We ran r²SCAN on SnY4AsS2 (P2/m) (lattice parameters set to Y4SnSbS2 values) and found that its average nearest-neighbor distance is 2.925 Å and its ⟨d⟩ from the As site to its 6 NNs is 2.934 Å.
We ran GGA-PBEsol on PdNiCo3Fe5 (Cm) (uniaxial [010] strain of +1.5%, laterally clamped) and found that its average nearest-neighbor distance is 2.397 Å, its minimum first-shell distance around Pd is 2.475 Å and its longest Pd–X distance (X = first-shell neighbor) is 2.856 Å.
When Cd2CrAl3O8 (R-3m) (+2.25% shear strain between [11-20] and [0001]) is calculated with HSE, the average nearest-neighbor distance is 1.961 Å, the minimum first-shell distance around Cr is 2.004 Å and the longest Cr–X distance (X = first-shell neighbor) is 2.021 Å.
When Ga2BaSe4 (Cccm) (+2.25% (010) biaxial strain, out-of-plane dimension fixed) is calculated with r²SCAN, the average nearest-neighbor distance is 2.575 Å, the minimum first-shell distance around Ba is 3.452 Å and the longest Ba–X distance (X = first-shell neighbor) is 3.456 Å.
When Bi2CuKO2Se2 (P-4m2) (lattice parameters set to AgCuBi2O2Se2 values) is calculated with HSE, the average nearest-neighbor distance is 2.546 Å and the ⟨d⟩ from the K site to its 8 NNs is 2.788 Å.
When In2Ag6Cu3 (C2/m) (lattice parameters set to Au3Ag6In2 values) is calculated with r²SCAN, the average nearest-neighbor distance is 2.837 Å and the ⟨d⟩ from the Cu site to its 12 NNs is 2.939 Å.
We ran r2SCAN+D3(BJ) on Sn3S5Te (P3m1) (lattice parameters set to Zr3S5Te values) and found that its average nearest-neighbor distance is 2.617 Å and its Sn-site bond distance averaged over the first neighbor shell is 2.585 Å.
When BaCdMnZn2As2O2 (I4mm) (on the lattice of BaSrMnZn2As2O2) is calculated with r²SCAN, the average nearest-neighbor distance is 2.440 Å and the ⟨d⟩ from the Cd site to its 4 NNs is 2.615 Å.
We ran r2SCAN+D3(BJ) on SnAlTe3 (P-31m) (lattice parameters set to AlGeTe3 values) and found that its average nearest-neighbor distance is 2.735 Å and its ⟨d⟩ from the Sn site to its 4 NNs is 2.718 Å.
When La2STeH2 (P-3m1) (uniaxial [1-100] strain of +3%, laterally clamped) is calculated with HSE, the average nearest-neighbor distance is 2.652 Å, the minimum first-shell distance around S is 3.031 Å and the longest S–X distance (X = first-shell neighbor) is 3.095 Å.
When Sn3TiS7Te (P3m1) (uniaxial [11-20] strain of +2.4%, laterally clamped) is calculated with r2SCAN+rVV10, the average nearest-neighbor distance is 2.569 Å, the minimum first-shell distance around Te is 2.898 Å and the longest Te–X distance (X = first-shell neighbor) is 2.899 Å.
When In2B2N3P (Imm2) (lattice parameters set to In2B2N3As values) is calculated with r²SCAN, the average nearest-neighbor distance is 1.738 Å and the ⟨d⟩ from the P site to its 2 NNs is 1.946 Å.
We ran GGA-PBEsol on TiCo6Al6 (Immm) (+2% biaxial strain in the (001) plane, other dimensions held) and found that its average nearest-neighbor distance is 2.474 Å, its minimum first-shell distance around Ti is 2.677 Å and its longest Ti–X distance (X = first-shell neighbor) is 3.168 Å.
We ran GGA-PBEsol on PtFe4Hf (F-43m) (tetrahedral spin order) and found that its average nearest-neighbor distance is 2.517 Å.
We ran GGA-PBEsol on CuBaSb (P6_3/mmc) (+1.5% (10-10) biaxial strain, out-of-plane dimension fixed) and found that its average nearest-neighbor distance is 2.933 Å, its minimum first-shell distance around Sb is 2.632 Å and its longest Sb–X distance (X = first-shell neighbor) is 2.650 Å.
We ran HSE on AgCuB2Se4 (I-4) (+1.5% (001) biaxial strain, out-of-plane dimension fixed) and found that its average nearest-neighbor distance is 2.211 Å, its minimum first-shell distance around Cu is 2.517 Å and its longest Cu–X distance (X = first-shell neighbor) is 2.517 Å.
We ran r²SCAN on Ag5Ti2 (I4/mmm) (uniaxial [100] strain of +1.5%, laterally clamped) and found that its average nearest-neighbor distance is 2.870 Å, its minimum first-shell distance around Ag is 2.899 Å and its longest Ag–X distance (X = first-shell neighbor) is 2.942 Å.
When Ga2SSe2 (C2/m) (lattice parameters set to Sc2SSe2 values) is calculated with r²SCAN, the average nearest-neighbor distance is 2.456 Å and the ⟨d⟩ from the Ga site to its 6 NNs is 2.633 Å.
We ran r²SCAN on Al3GaInP5 (R3m) (+3.6% (0001) biaxial strain, out-of-plane dimension fixed) and found that its average nearest-neighbor distance is 2.412 Å, its minimum first-shell distance around P is 2.375 Å and its longest P–X distance (X = first-shell neighbor) is 2.581 Å.
We ran r²SCAN on Sc5GaInSb7 (R3m) (lattice parameters set to InGaAl5Sb7 values) and found that its average nearest-neighbor distance is 2.679 Å and its ⟨d⟩ from the Sc site to its 4 NNs is 2.709 Å.
We ran GGA-PBEsol on Ta2NaKO6 (Amm2) (+4.5% (001) biaxial strain, out-of-plane dimension fixed) (remark: doubtful) and found that its average nearest-neighbor distance is 2.116 Å and its minimum first-shell distance around K is 2.761 Å.
When LaInCu2Te4 (P2/m) (on the lattice of YInCu2Te4) is calculated with r²SCAN, the average nearest-neighbor distance is 2.677 Å and the ⟨d⟩ from the La site to its 6 NNs is 3.159 Å.
When CrC (chromium monocarbide) (Cmcm) (lattice parameters set to CrB values) is calculated with GGA-PBEsol, the average nearest-neighbor distance is 1.922 Å and the ⟨d⟩ from the C site to its 2 NNs is 1.986 Å.
When B7NAs6 (I-4m2) (lattice parameters set to B7NP6 values) is calculated with r²SCAN, the average nearest-neighbor distance is 1.901 Å and the ⟨d⟩ from the As site to its 4 NNs is 1.947 Å.